Computed values

[r2SCAN+rVV10] a free-standing (110) film of 6 cation layers cut from tetragonal (P42/nmc) ZrO2, indexed on a 3.6 × 3.6 × 5.2 Å cell, with 1 HCl taken up on each face per 26 Å² cell (remark: not checked against measurements; the film left that phase as it relaxed, and what it became depends on the search): ⟨M–Cl⟩ bond length of 2-coordinated surface Cl atoms = 2.63 Å, average net atomic charge (Bader) of surface chlorine with 2 cation neighbors = -0.66 e, ⟨M–O⟩ bond length of 2-coordinated surface O atoms = 1.98 Å, average net atomic charge (Bader) of surface oxygen with 2 cation neighbors = -1.22 e, ⟨M–O⟩ bond length of 3-coordinated surface O atoms = 2.10 Å, average net atomic charge (Bader) of surface oxygen with 3 cation neighbors = -1.31 e